First-principles data

Q: What does transition-state theory on HSE06-D3(BJ)//r2SCAN+rVV10 with a ωB97M-V cluster correction give for the etch step (*O)SiF3 + ClF3(g) → *OClF2 + SiF4(g) (ClF3 breaking the last Si-O back bond; once the site has reacted with 1 HF) on amorphous SiO2 with 4.1 F per nm² (at the Si that starts bonded to F at 1.56, F at 1.57, F at 1.57 and O at 1.61 Å, whose 1.61 Å bond breaks, 1.45 nm² cell) (remark: r2SCAN+rVV10 missed its lab check on barriers; a lower path may exist; one patch of a glass that a learned potential made; one site of one small amorphous model; the surface is metastable, as it has a lower form)?
A: The common logarithm of the rate in s⁻¹ per empty site for crossing the barrier from the gas at 1 Torr and 25 °C is -8.1, the common logarithm of the rate in s⁻¹ per empty site for crossing the barrier from the gas at 1 Torr and 250 °C is -4.7, the common logarithm of the rate in s⁻¹ per empty site for crossing the barrier from the gas at 1 Torr and 600 °C is -2.6, the log10 k (k in s⁻¹, reaction from the adsorbed state, 25 °C) is 0.6 and the log10 k (k in s⁻¹, reaction from the adsorbed state, 250 °C) is 4.9.

Q: What does HSE06 on r2SCAN geometries give for a Zn atom (bonded to 4 O at 1.85 to 2.40 Å) in InGaZnO<sub>4</sub> with an amorphous structure (defect-free quenched configuration #2) (remark: such values missed their lab check; a learned potential made the glass)?
A: The C_Q(⁶⁷Zn) is 44.1 MHz.

Task: estimate the transition-state theory on rev-vdW-DF2//r2SCAN+rVV10 result for the etch step F2(g) → F (on a further Si) + F (on the site's own Si and its neighbour Si), with the surface's Si-Si parted (the first reaction of F2 near the Si-O back bond of (*O)(*Si)(*SiF)SiF; O inserted in one of its back bonds) on silicon (100)-(2×1) with a single fluorine on each dimer atom (surface unit cell of 1.18 nm²) (remark: r2SCAN+rVV10 missed its lab check on barriers; another bond may react more easily).
Answer: log10 of the pseudo-first-order rate constant in s⁻¹ per free site, from the gas at 1 Torr and 25 °C 4.8, log10 of the pseudo-first-order rate constant in s⁻¹ per free site, from the gas at 1 Torr and 250 °C 4.4 and log10 of the pseudo-first-order rate constant in s⁻¹ per free site, from the gas at 1 Torr and 600 °C 4.3

Q: What does r2SCAN ΔSCF on r2SCAN+rVV10 geometries give for a Ru atom (in C8H10O2Ru; bonded to 6 C, and to 2 Mo of the surface) of reacted tricarbonyl(2,3-dimethylbutadiene)ruthenium (split into C8H10O2Ru (on Mo) and CO (on Mo)) on bare Mo(110) (coverage 0.89 per nm²) (remark: its lab check passed, but had no case like this; its calibration, in a metal, may not carry over; other products may be lower; less sure for a transition metal in a compound)?
A: The ruthenium 3d5/2 electron binding energy below the Fermi level after calibration against a single experimental peak is 280.41 eV.